DFT results

When tetragonal ZrAg2Zn3 [P4/mmm] is calculated with r2SCAN, the atomic volume is 16.4 A^3/atom. We ran r2SCAN on trigonal MgCO3 [P321] and found that its distance to the convex hull is 28 meV per atom, its E_coh per atom is 5.75 eV per atom and its volumetric mass density is 2.97 g/cm3. When MgCO3 (R-3c) is measured, the cohesive energy is 2707.7 kJ/mol, or 5.6127 eV per atom (298 K). When MgCO3 (magnesite, R-3c) is measured, the density is 3 g/cm³ (specific gravity). When orthorhombic Sr3Pt5Al6 [Pmmn] is calculated with r2SCAN, the bulk resistivity times mean free path along the axis where the product is largest is 56.6 ×10⁻¹⁶ Ω m². We ran r2SCAN on the 193Ir Mössbauer spectrum of orthorhombic HfIrCu [Cmcm] and found that its Ir isomer shift relative to Ir metal is 1.78 mm/s. We ran r2SCAN on CaPtGaAl2 [I4mm] and found that its width of the hyperbolic frequency range is 0.00 eV and its average interband ε₂ between 800 and 2500 nm is 25. When monoclinic Zr2VN2 [C2/m] is calculated with r2SCAN, the average interband ε₂ between 800 and 2500 nm is 34. When orthorhombic Ta3AlC [Cmcm] is calculated with r2SCAN, the imaginary part of the interband dielectric function at 0.5 eV is 42, the imaginary part of the interband dielectric function at 0.75 eV is 35, the imaginary part of the interband dielectric function at 1 eV is 31, the imaginary part of the interband dielectric function at 1.25 eV is 28, the imaginary part of the interband dielectric function at 1.5 eV is 28 and the imaginary part of the interband dielectric function at 2 eV is 21. When tetragonal Fe3S [I-4] is calculated with HSE06, the calculated electronic band gap is 0.00 eV. We ran r2SCAN on Sr3Pd6Sn2 [Im-3m] and found that its Sr 4d partial density of states at the Fermi level per eV per Sr atom is 0.51, its Pd 4d partial density of states at the Fermi level per eV per Pd atom is 0.30, its Sn 5s partial density of states at the Fermi level per eV per Sn atom is 0.032 and its Sn 5p partial density of states at the Fermi level per eV per Sn atom is 0.98. We ran r2SCAN on orthorhombic FePt14Ga [Amm2] and found that its atomic volume is 15.2 A^3/atom. We ran r2SCAN on Nb3Al2N [P4132] and found that its Nb 4d partial density of states at the Fermi level per eV per Nb atom is 0.53, its Al 3p partial density of states at the Fermi level per eV per Al atom is 0.091 and its N 2p partial density of states at the Fermi level per eV per N atom is 0.058. When monoclinic Ag2MnCr2S6 [C2/m] is calculated with r2SCAN, the n(S 3p) per atom summed over filled states is 4.7 and the centre of gravity of the occupied S 3p states with respect to the top of the valence band is -3.13 eV.